a Si dangling bond (backed by two Si and one O) with added Br near the interface of SiO2 on Si0.75Ge0.25(001) strained to Si (0.8 Å into the Si0.75Ge0.25 from interface 2) was studied in HISS (remark: one site in one model; the site was built around H, so may be tight; a lower structure may be missing; not checked against measurements), where its detachment energy of bromine as a free atom, with the charge state staying at 0 equals 1.47 eV, its energy gain upon attaching an isolated bromine atom with the electron chemical potential at the VBM of Si<sub>0.75</sub>Ge<sub>0.25</sub> equals 1.05 eV, its bromine binding energy referenced to the isolated atom (Fermi energy at the center of the Si<sub>0.75</sub>Ge<sub>0.25</sub> bandgap, positive if favorable) equals 1.47 eV and its energy released on binding a free Br atom with the Fermi level at the bottom of the Si<sub>0.75</sub>Ge<sub>0.25</sub> conduction band equals 1.47 eV.
an undercoordinated C site (three Si neighbors, one dangling bond) to which Br has been added near the boundary between SiO<sub>2</sub> and the polar planes of 4H-SiC (d = 1.0 Å into 4H-SiC, interface 2: SiO<sub>2</sub>/C-face 4H-SiC(000-1)) was studied in r²SCAN (remark: one site in one model; the site was built around H, so may be tight; a lower structure may be missing; not checked against measurements), where its detachment energy of bromine as a free atom, with the charge state staying at 0 equals 0.64 eV, its E<sub>bind</sub> relative to an isolated Br atom (Fermi energy at the 4H-SiC VBM, positive for exothermic binding) equals 0.64 eV, its E<sub>bind</sub>(Br) (isolated-atom reference, exothermic positive, E<sub>F</sub> at midgap of 4H-SiC) equals 0.64 eV and its energy cost of removing the bound Br as a free atom with E<sub>F</sub> at the conduction band edge of 4H-SiC equals -0.60 eV.